DFT results

* LaScAl2 (space group P4/mmm), Zn(Al) center, with 5% zinc: MS-PBEl DOS near EF (about ±0.4 eV) 0.571 states/eV per atom
* NbTe5 (space group Cmcm), Hf substituting for Nb, 1 in 6: HSE06+D3(BJ) (remark: doubtful: the cells may differ in a second way, such as a distortion that only some of them made, so their differences needn't come from the stated change) DOS near EF (about ±0.4 eV) 0.269 states/eV per atom
* LiBa3Nb2O9 (space group P-3m1): BEEF-vdW DOS near EF (about ±0.4 eV) 0.680 states/eV per atom
* TaSi2 (space group P3112), Fe(Si) center, substitution level 1/18: DFT (LDA) DOS near EF (about ±0.4 eV) 0.359 states/eV per atom, spin polarisation in the vicinity of the Fermi level -13.78 %, net spin magnetization integrated over the cell 2.648 Bohr magnetons, maximum site-projected spin moment 2.324 Bohr magnetons
* Ca2RhPt3Si4 (space group C222), Ge substituting for Si (site 3 of 3), 1 in 12: HISS DOS near EF (about ±0.4 eV) 0.263 states/eV per atom
* Y3Pd2 (space group R-3), Hf(Y) center (10-fold site), substitution level 1/18: r2SCAN+SOC DOS near EF (about ±0.4 eV) 0.947 states/eV per atom
* ZrTaAlC (space group P63mc), O(C) center, with 25% oxygen: AM05 DOS near EF (about ±0.4 eV) 0.324 states/eV per atom
* PdGeTe (space group P213), Pd(Te)⁰ center, simulation box of 24 atoms: DFT-r2SCAN DOS near EF (about ±0.4 eV) 0.372 states/eV per atom
* A15 Ti3Au, Cd(Au) center, substitution level 1/16: r2SCAN+SOC DOS near EF (about ±0.4 eV) 0.972 states/eV per atom
* Ca2AgIn5 (space group I4/mmm): HSE03 DOS near EF (about ±0.4 eV) 0.420 states/eV per atom
* Ti6PtSn (space group Pm-3): DFT-PBEsol DOS near EF (about ±0.4 eV) 1.167 states/eV per atom
* TiPtAl (space group P63/mmc): r2SCAN+SOC DOS near EF (about ±0.4 eV) 0.684 states/eV per atom
* Sn4Si4C3Ge5 (space group P1), Ga(Si) center (site 1 of 4), substitution level 1/8: optPBE-vdW DOS near EF (about ±0.4 eV) 0.104 states/eV per atom
* D022 NbAl3 (space group I4/mmm): vdW-DF3-opt2 DOS near EF (about ±0.4 eV) 0.170 states/eV per atom
* InB5P3As3 (space group Cm): HISS DOS near EF (about ±0.4 eV) 0.073 states/eV per atom
* Fe6CoPt (space group P4/mmm), Mn(Fe) center (site 3 of 3), with 16.7% manganese: DFT (LDA) DOS near EF (about ±0.4 eV) 0.894 states/eV per atom, spin polarisation in the vicinity of the Fermi level -14.03 %, net spin magnetization integrated over the cell 18.48 Bohr magnetons, maximum site-projected spin moment 2.947 Bohr magnetons
* ZrIr5P (space group P4/mmm), v(P)⁰ center, simulation box of 28 atoms: DFT-HSE06 DOS near EF (about ±0.4 eV) 0.560 states/eV per atom
* Ga2AlN2As (space group P3m1), S(As) center (next to 1 Al and 3 Ga), with 12.5% sulfur: DFT-HSE06 DOS near EF (about ±0.4 eV) 0.076 states/eV per atom
* Sn6Ge9Si (space group Cm): DFT-r2SCAN DOS near EF (about ±0.4 eV) 0.094 states/eV per atom
* AuCu (space group Pmma), Cd(Au) center, substitution level 1/16: SG4 DOS near EF (about ±0.4 eV) 0.299 states/eV per atom
* Hf3Si2 (space group P4/mbm), Ir(Si) center, substitution level 1/12: DFT-r2SCAN DOS near EF (about ±0.4 eV) 0.641 states/eV per atom
* Ti5Nb3C4 (space group Cm), neutral Nb vacancy (site 2 of 2), 24-atom cell: DFT (LDA) DOS near EF (about ±0.4 eV) 0.632 states/eV per atom
* Ag9Zn2Ga (space group P4/mmm): DFT-r2SCAN DOS near EF (about ±0.4 eV) 0.280 states/eV per atom
* Nb2W4Mo3 (space group P-3m1): DFT-r2SCAN DOS near EF (about ±0.4 eV) 0.444 states/eV per atom
* fcc Ir (space group Fm-3m), Ag substituting for Ir, 6.25% Ag: DFT (LDA) DOS near EF (about ±0.4 eV) 0.970 states/eV per atom
* ScZn2Ga (space group P4/mmm): DFT-PBEsol DOS near EF (about ±0.4 eV) 0.546 states/eV per atom
* Ba5Ag (space group P4/mmm), Mg substituting for Ag, 1 in 4: DFT-HSE06 DOS near EF (about ±0.4 eV) 1.234 states/eV per atom
* Sc3AlO (space group Pm-3m), Al(Sc)⁰ center, simulation box of 40 atoms: DFT-r2SCAN DOS near EF (about ±0.4 eV) 0.653 states/eV per atom
* Ta4Fe15NiRh4 (space group R3m): v2-sregTM DOS near EF (about ±0.4 eV) 0.925 states/eV per atom, spin polarisation in the vicinity of the Fermi level -15.37 %, maximum site-projected spin moment 1.949 Bohr magnetons
* SnGe11 (space group Pm), v(Ge)⁰ center (site 11 of 11), simulation box of 24 atoms: DFT-PBEsol DOS near EF (about ±0.4 eV) 0.229 states/eV per atom
* La3Rh9P2 (space group P-3m1): r2SCAN-L DOS near EF (about ±0.4 eV) 0.632 states/eV per atom
* Pd8Zn2As (space group Immm), Zn(Pd)⁰ center (next to 8 Pd and 4 Zn), simulation box of 33 atoms: DFT-r2SCAN DOS near EF (about ±0.4 eV) 0.369 states/eV per atom